crystal  symmetry  theory  result
La<sub>2</sub>ZrAg  P4/mmm  DFT (r2SCAN)  cell volume per atom 28.7 A^3/atom
C<sub>3</sub>H<sub>10</sub>NBr  P2<sub>1</sub>/m  r2SCAN+rVV10  b-axis electron effective mass 0.71 m_0; effective electron mass at 5° to the [101] direction 0.93 m_0; effective electron mass at 9° to the [10−1] direction 5.0 m_0
Fr<sub>2</sub>BrCl  R-3m  hybrid DFT (HSE06)  theoretical direct band gap 5.26 eV; theoretical electronic band gap E<sub>g</sub> with SOC included 4.96 eV; theoretical SOC-corrected minimum direct gap 5.05 eV
CaPtCd<sub>2</sub>  Pnma  DFT (r2SCAN)  Ca 3d contribution to N(E<sub>F</sub>) in states per eV per Ca atom 0.41; Pt 5d contribution to N(E<sub>F</sub>) in states per eV per Pt atom 0.19; Cd 4d contribution to N(E<sub>F</sub>) in states per eV per Cd atom 0.008
Ba2InV3O11  P21/c  DFT (r2SCAN)  average volume of barium atoms by Bader partitioning 23.4 Å^3; average volume of indium atoms by Bader partitioning 12.6 Å^3; average volume of vanadium atoms by Bader partitioning 7.5 Å^3; average volume of oxygen atoms by Bader partitioning 15.5 Å^3
Ba<sub>3</sub>AlS<sub>4</sub>Cl  Pnma  r2SCAN+rVV10  band-gap shift per unit pressure 14.7 meV/GPa; theoretical dE_g/d ln V -0.67 eV; theoretical rate of change of the minimum vertical gap with the natural logarithm of volume -0.58 eV; bulk modulus B 45.7 GPa
Ti3Zn3N  Fd-3m  DFT (r2SCAN)  theoretical energy band gap 0.00 eV
Li4YPu3S8  R-3m  hybrid DFT (HSE06)  theoretical energy band gap 2.01 eV
MgAuSb  F-43m  hybrid DFT (HSE06)  theoretical electronic band gap E<sub>g</sub> with SOC included 0.00 eV
Bi<sub>2</sub>Ge<sub>3</sub>S<sub>6</sub>  R3m  r2SCAN+rVV10  perceptual lightness L* 73; CIELAB a* 0.00; CIELAB b* -1; CIELAB chroma C* 1
La<sub>2</sub>MgPd<sub>5</sub>  I4mm  DFT (r2SCAN)  Im ε<sub>inter</sub> at ħω = 0.5 eV 49; Im ε<sub>inter</sub> at ħω = 0.75 eV 32; Im ε<sub>inter</sub> at ħω = 1 eV 33; Im ε<sub>inter</sub> at ħω = 1.25 eV 30; Im ε<sub>inter</sub> at ħω = 1.5 eV 24; Im ε<sub>inter</sub> at ħω = 2 eV 13
GdMg<sub>3</sub>  Fm-3m  DFT (r2SCAN)  11 component of the elastic stiffness tensor in Voigt notation 61.9 GPa; 12 component of the elastic stiffness tensor in Voigt notation 31.1 GPa; 44 component of the elastic stiffness tensor in Voigt notation 44.3 GPa
LaPd<sub>2</sub>Au<sub>3</sub>  P6/mmm  DFT (r2SCAN)  minimum Au–Au interatomic distance 2.74 Å; shortest Pd–Au bond length 2.78 Å; shortest La–Pd bond length 3.17 Å
Ni<sub>3</sub>Ga<sub>2</sub>  R-3m  DFT (r2SCAN)  principal EFG component V<sub>zz</sub> at the Ga site 5.28 ×10²¹ V/m²; η of the EFG at Ga 0.00; unsigned quadrupole coupling constant (QCC) of Ga 21.8 MHz; highest nuclear quadrupole resonance frequency of gallium 10.9 MHz
C22H24CuN6O10  P-1  r2SCAN+rVV10  average volume of nitrogen atoms by Bader partitioning 13.4 Å^3; average volume of hydrogen atoms by Bader partitioning 4.7 Å^3; average volume of copper atoms by Bader partitioning 9.8 Å^3; average volume of carbon atoms by Bader partitioning 9.1 Å^3; average volume of oxygen atoms by Bader partitioning 17.0 Å^3
MnCoNiSb  F-43m  DFT (r2SCAN)  average partial charge on manganese by Bader partitioning 0.67 e; average partial charge on cobalt by Bader partitioning -0.19 e; average partial charge on nickel by Bader partitioning -0.34 e; average partial charge on antimony by Bader partitioning -0.13 e
BaCaSi  P4/nmm  r2SCAN + spin-orbit coupling  hole-band spin splitting 0.00 meV; VB spin-splitting coefficient α 0.00 eV Å; conduction band spin-splitting energy 0.00 meV; CB spin-splitting coefficient α 0.00 eV Å
BaNi<sub>3</sub>As<sub>2</sub>  C2/m  DFT (r2SCAN)  electronic DOS at the Fermi energy 0.79 per eV per atom
Y2AuZn3Ga4  P-4m2  DFT (r2SCAN)  unscreened free-electron (Drude) plasma energy 4.98 eV; lowest unscreened intraband plasma energy over electric-field directions 4.65 eV; lowest plasmon energy 13.72 eV; LSPR quality factor −ε′/ε″ (λ = 633 nm) 0.14; absorptance averaged over the solar spectrum in the opaque limit 39 %; visible light transmittance of a 10 nm film 20 %
C<sub>11</sub>H<sub>16</sub>O<sub>2</sub>S<sub>5</sub>  P2<sub>1</sub>  r2SCAN+rVV10  shortest C–H bond length 1.09 Å; minimum C–C interatomic distance 1.35 Å; shortest C–O bond length 1.42 Å; shortest C–S bond length 1.66 Å
SrMgSb<sub>2</sub>  P4/nmm  r2SCAN+rVV10  R(450 nm) 34 %; R(550 nm) 23 %; R(633 nm) 20 %; R(650 nm) 21 %
BaPd<sub>2</sub>Ge<sub>2</sub>  Cmcm  DFT (r2SCAN)  principal EFG component V<sub>zz</sub> at the Ba site -13.2 ×10²¹ V/m²; η of the EFG at Ba 0.80; unsigned quadrupole coupling constant (QCC) of Ba 75.1 MHz; highest nuclear quadrupole resonance frequency of barium 41.4 MHz; principal EFG component V<sub>zz</sub> at the Pd site 8.31 ×10²¹ V/m²; η of the EFG at Pd 0.59
Zr<sub>6</sub>PdN  P-1  DFT (r2SCAN)  real part of the relative permittivity at 633 nm 0.30; imaginary part of the dielectric constant at a wavelength of 633 nm 22
K<sub>4</sub>Zn<sub>2</sub>GeSi  Amm2  DFT (r2SCAN)  n-type DOS effective mass 1.1 m_0; conduction-band effective DOS at 300 K 2.8e+19 cm⁻³; splitting between the lowest and second-lowest conduction bands 0.46 eV; hole eff. mass 1.1 m_0; valence-band density-of-states effective mass 1.2 m_0; effective density of states in the valence band at 300 K 3.2e+19 cm⁻³